First-principles data

second transition state in the aqueous cleavage of the Zr-O bond of Zr(OH)3-OZr(OH)3 (a cluster model of ZrO2) by acetic acid, 3 further explicit waters, etchant at 1 mol/L, a path on which the metal first binds the new group; at this point: H transfer by B3LYP-D4/C-PCM => Zr-O bond distance (bond to the leaving group) 2.379 Å, magnitude of the imaginary wavenumber 746 1/cm